We ran r2SCAN+rVV10 on BiBr2Cl (C2/m) and found that its convex hull distance ΔE_hull is 13 meV per atom, its E_coh is 2.64 eV/atom, its mass per unit volume is 4.92 g/cm3 and its SOC-corrected formation energy is -0.841 eV/atom.
When orthorhombic Li4SnO4 (Cmcm) is calculated with r²SCAN, the hole mass parallel to the c-axis is 2.9 m₀, the hole effective mass along [100] is 4.1 m₀ and the b-axis hole mass m_h,b is 4.6 m₀.